Calculations on the Fe_Ga–Ca_Ga complex in wurtzite GaN [P63mc] (charge 0, spin 2, about Cs symmetry, nucleus: Ga with 4 N at 1.94 to 1.97 Å, 3.16 Å from the atom with the most spin, mean of 2 alike) with PBEsol on HSE06 geometries yield a ⁶⁹Ga nuclear quadrupole coupling eQV_zz/h of 8.06 MHz and a Voronoi atomic spin population ρ of 0.011 electrons.
Calculations on the reaction SiH3CH3(g) → SiH3* + CH3* (dissociative adsorption) at the two atoms of the upper terrace's last dimer (bare Si and bare Si) on otherwise H-passivated Si(001)-2×1 surface with rebonded SB steps (4.73 nm² simulation cell) with transition-state theory on HSE06-D3(BJ)//r2SCAN+rVV10 with a CCSD(T) cluster correction (remark: r2SCAN+rVV10 missed its lab check on barriers; a bare dimer is flat rather than buckled in some state) yield a log rate (base 10, s⁻¹ per free site) with the gas at 1 Torr as the initial state, at 400 °C of -7.6, a log rate (base 10, s⁻¹ per free site) with the gas at 1 Torr as the initial state, at 600 °C of -5.4, a log rate (base 10, s⁻¹ per free site) with the gas at 1 Torr as the initial state, at 800 °C of -4.0, a log rate (base 10, s⁻¹ per free site) with the gas at 1 Torr as the initial state, at 1000 °C of -3.0 and a log10 of the rate coefficient in s⁻¹ for crossing the barrier out of the adsorbed state at 400 °C of 1.8.
With r2SCAN meta-GGA, we obtain for GaAlAs2 in the P-4m2 structure with 3.12% substitution of As by Se (6.8×10²⁰ cm⁻³) (periodically doped ordered alloy, neutral impurities, r2SCAN cell parameters from before doping, excluding SOC) (remark: not checked against measurements) a change in VBM energy due to doping, with the host atom cores as reference of -0.069 eV, a spectral weight retained by the valence band edge of 98 %, a Se-projected weight of the valence-band edge of 1.5 %, a CBM shift upon doping, with host-core alignment of -0.070 eV, an unfolded spectral weight of the conduction band minimum of 97 % and a Se character at the bottom of the conduction band of 2.1 %.
With r2SCAN on HSE06 geometries, we obtain for Nb on Hf's site next to a vacancy of O in monoclinic HfO2 [P21/c] (charge -1, spin 1, on the O site with 4 Hf at a mean 2.20 Å, about C1 symmetry, nucleus: Hf with 7 O at 2.04 to 2.26 Å, 3.41 Å from the atom with the most spin) (remark: hardly checked against measurements for such a metal; the isotropic part lacks core polarization) a Hf-177 isotropic HFCC of 8.62 MHz and a ¹⁷⁷Hf dipolar HFC A_dip (A∥ = A_iso + 2A_dip) of -0.18 MHz.
Calculations on the point defect Se_O in monoclinic ZrO2 [P21/c] (charge +1, spin 1/2, on the O site with 3 Zr at a mean 2.09 Å, about C1 symmetry, nucleus: O with 4 Zr at 2.18 to 2.28 Å, 2.85 Å from the atom with the most spin) with HSE06 hybrid DFT (remark: this charge is never the stable one) yield a p contribution to the site's PAW-sphere spin magnetisation of 0.044 electrons.
With RPBE ΔSCF on r2SCAN+rVV10 geometries, we obtain for a C atom (in CH3O; bonded to 3 H and O) of reacted MeOH (split into CH3O (on Ti) and H (on Ti)) on bare Ti(0001) (coverage 0.84 per nm²) (remark: its lab check passed, but had no case like this; other products may be lower) a C 1s core-level binding energy (CLBE, Fermi-level reference, aligned to one measured peak) of 286.38 eV.
Calculations on a substitutional vanadium impurity at the gallium site in monoclinic Ga2O3 (charge +1, spin 1/2, on the Ga site with 6 O at a mean 2.00 Å, about Cs symmetry, nucleus: O with 1 V at 1.87 Å and 2 Ga at 1.89 Å, 1.87 Å from the atom with the most spin) with HSE06 hybrid DFT yield a Fermi contact hyperfine coupling a_iso of ¹⁷O of 6.10 MHz, an electron–nuclear dipolar coupling constant T for ¹⁷O (A∥ = A_iso + 2T) of 1.67 MHz, a ¹⁷O NQCC of 4.83 MHz, a ηQ of 0.01, a Voronoi atomic spin population ρ of -0.022 electrons and a s-projected spin magnetization within the atom's PAW sphere of -0.001 electrons.
Calculations on the ligand transfer O* + SiF4 → O-SiF3* + F*, which hands F to a top Y atom (originally bonded to 5 O) on bare bixbyite Y2O3(111) surface (in-plane supercell area: 1.94 nm2) with transition-state theory on HSE06-D3(BJ)//r2SCAN+rVV10 (remark: not checked against measurements; the barrier may be largely the molecule's release from another site; the ligand ends on another atom) yield a log10 of the unimolecular rate constant in s⁻¹ at 150 °C, adsorbed state to transition state of 9.5, a log10 of the unimolecular rate constant in s⁻¹ at 250 °C, adsorbed state to transition state of 10.3 and a log10 of the unimolecular rate constant in s⁻¹ at 350 °C, adsorbed state to transition state of 10.8.
Calculations on one H sitting in an O vacancy of amorphous In-Ge oxide having In:Ge = 5:1 (charge +1, H coordinated by 2 In (1.88 Å, 1.99 Å), nearest-neighbour O of H at 2.68 Å) with r2SCAN meta-GGA (remark: a learned potential made the glass; this method's wavenumbers just missed their lab check) yield a highest-frequency H vibrational mode (harmonic) of 1372 cm^-1 and a Bader charge of H of -0.45 e.
Calculations on the point defect Li_In in Al1 As4 In3 [P-43m] (alloy with an ordered atomic arrangement) with DD-RSH-CAM yield a highest stable charge q of 0.00 e and a lowest charge state that is stable of -2 e.
With r2SCAN+rVV10//rev-vdW-DF2, we obtain for the reaction IrCp(CO)2* → IrCp(CO)* + CO* on Ir(111) precovered with 5.0 O per nm² (periodic surface cell of 1.61 square nanometres) (remark: the same calculation in rev-vdW-DF2 missed its lab check on clean surfaces' barriers; an adsorbate's ring lies on the surface, and has nearly left its metal) an activation barrier relative to the adsorbed reactant of 0.56 eV.
With r2SCAN+rVV10, we obtain for B/La co-substituted AlN in the layered hexagonal phase, kept flat, with cation-site fractions of 8.33% and 8.33%, respectively (fully relaxed Al40B4La4N48 supercell, one special quasi-random structure) (remark: not checked against measurements) an E − Ewz of 300.4 meV per formula unit.